Computed values

When the etch step (*O)2Si(OH)2 + H3PO4(g) → (*O)Si(OH)2(OPO(OH)2) + *OH (H3PO4 breaking the Si-O back bond; once the site has reacted with 1 H2O) on amorphous SiO2 with a surface OH concentration of 4.1 × 10¹⁴ cm⁻² (at the Si that starts bonded to O at 1.61, O at 1.63, O at 1.63 and O at 1.63 Å, whose 1.63 Å bond breaks, 1.45 nm² cell) is calculated with r2SCAN+rVV10 (remark: one patch of a glass that a learned potential made; one site of one small amorphous model; the surface is metastable, as it has a lower form; so low a frequency is only rough), the TS imaginary frequency (lower bound) is 99 cm-1.